Simulation summary

Formula, Case, Functional, Remark, Thermochemical threshold energy at 0 K [eV]
gas-phase dissociative electron attachment e⁻ + SnMe2Br → SnMeBr + CH3⁻, -, ωB97M-V//ωB97X-D3(BJ), not checked against measurements, 1.33
gas-phase dissociative electron attachment e⁻ + Hf(NMe2)3(NEtMe) → Hf(NMe2)2(NEtMe) + NMe2⁻, -, ωB97M-V//ωB97X-D3(BJ), not checked against measurements, 3.73
gas-phase dissociative ionization e⁻ + Al2Me6 → AlMe3⁺ + AlMe3 + 2 e⁻, -, r2SCAN-D4//ωB97X-D3(BJ), not checked against measurements, 9.63
gas-phase dissociative electron attachment e⁻ + SnF4(PMe3) → SnF4⁻ + PMe3, -, PBE0-D3(BJ)//ωB97X-D3(BJ), not checked against measurements, -0.99
the gas-phase dissociative electron attachment e⁻ + S(OMe)2 → S(OMe)⁻ + OCH3, -, PBE0-D3(BJ)//ωB97X-D3(BJ), not checked against measurements, 1.00
gas-phase dissociative electron attachment e⁻ + GaH2(OEt) → GaH(OEt) + H⁻, -, PBE0-D3(BJ)//ωB97X-D3(BJ), not checked against measurements, 2.63
the gas-phase ion-pair formation e⁻ + CFClBrI → CFBrI⁺ + Cl⁻ + e⁻, -, r2SCAN-D4//ωB97X-D3(BJ), not checked against measurements, 7.25
the gas-phase dissociative electron attachment e⁻ + CH2C≡CH → CHCCH⁻ + H, parent molecule: propargyl radical, B2GP-PLYP-D3(BJ)//ωB97X-D3(BJ), not checked against measurements, 3.02
gas-phase dissociative ionization e⁻ + BH2Et → BHEt⁺ + H + 2 e⁻, -, CCSD(T)//ωB97X-D3(BJ), not checked against measurements, 11.29
the gas-phase dissociative ionization e⁻ + C2F5I → CF2I + CF3⁺ + 2 e⁻, parent molecule: pentafluoroiodoethane, PBE0-D3(BJ)//ωB97X-D3(BJ), -, 12.70
gas-phase ion-pair formation e⁻ + SiMe3(SH) → SiMe2(SH)⁺ + CH3⁻ + e⁻, -, r2SCAN-D4//ωB97X-D3(BJ), not checked against measurements, 10.04
the gas-phase dissociative electron attachment e⁻ + WMe → W + CH3⁻, -, r2SCAN-D4//ωB97X-D3(BJ), not checked against measurements; a ground state's spin is unsure, 2.67
ion-pair production in the gas phase (e + CHBr₃ → CHBr₂⁺ + Br⁻ + e), -, B2GP-PLYP-D3(BJ)//ωB97X-D3(BJ), not checked against measurements, 7.29
gas-phase dissociative electron attachment e⁻ + Mo(iPr)Cl5 → Mo(iPr)Cl4⁻ + Cl, -, ωB97M-V//ωB97X-D3(BJ), not checked against measurements; far from the other functionals, -2.40
"e + ZrS → Zr+ + S- + e (ion-pair production, gas phase)", -, PBE0-D3(BJ)//ωB97X-D3(BJ), not checked against measurements; a ground state's spin is unsure; an atom's spin-orbit lowering may be too small, 10.03
gas-phase ion-pair formation e⁻ + ScCl2(NEtMe) → ScCl(NEtMe)⁺ + Cl⁻ + e⁻, -, ωB97M-V//ωB97X-D3(BJ), not checked against measurements, 7.49
gas-phase dissociative ionization e⁻ + MoMeF3 → MoMeF2 + F⁺ + 2 e⁻, -, CCSD(T)//ωB97X-D3(BJ), not checked against measurements, 22.38
gas-phase ion-pair formation e⁻ + SiPhCl2 → SiCl2⁻ + Ph⁺ + e⁻, -, ωB97M-V//ωB97X-D3(BJ), not checked against measurements, 9.34
gas-phase dissociative ionization e⁻ + ZrEt4 → ZrEt3 + C2H5⁺ + 2 e⁻, -, B2GP-PLYP-D3(BJ)//ωB97X-D3(BJ), not checked against measurements, 11.07
gas-phase dissociative ionization e⁻ + PGMEA → CH3OCH2C(CH3)OC(O)CH3⁺ + H + 2 e⁻, parent molecule: 1-methoxy-2-propyl acetate, PBE0-D3(BJ)//ωB97X-D3(BJ), -, 10.24
O⁻ production by DEA to gas-phase SiOF(OH) with SiF(OH) as the neutral fragment, -, r2SCAN-D4//ωB97X-D3(BJ), not checked against measurements, 4.16
the gas-phase dissociative ionization e⁻ + GeH2(CF3) → GeH2⁺ (as loosely held pieces) + CF3 + 2 e⁻, -, ωB97M-V//ωB97X-D3(BJ), not checked against measurements, 10.81
gas-phase dissociative ionization e⁻ + HfBr(NMe2) → HfBr + NMe2⁺ + 2 e⁻, -, r2SCAN-D4//ωB97X-D3(BJ), "not checked against measurements; the spin-orbit correction may lower a closed shell slightly too much; a ground state's spin is unsure; the ion is taken intact, though it has a lower isomer", 12.71
gas-phase dissociative electron attachment e⁻ + Ta(NtBu)(NEtMe) → Ta(NtBu)⁻ + NEtMe, -, B2GP-PLYP-D3(BJ)//ωB97X-D3(BJ), not checked against measurements; spin-contaminated, 3.63